Task: estimate the DFT (r2SCAN) result for Al2TeSe2 in I41md, #109.
Answer: density 3.90 g/cm³, energy above competing phases -21 meV/atom and cohesive energy 3.78 eV/atom

Task: estimate the DFT (r2SCAN) result for Ti3S4 in C2/m, #12 (remark: the magnetic order is undecided).
Answer: largest atomic moment 0.71 μB, magnetisation 0.12 T, size of the spin polarisation at Fermi level 34 % and lead of parallel spins over the best other order 1 meV per magnetic atom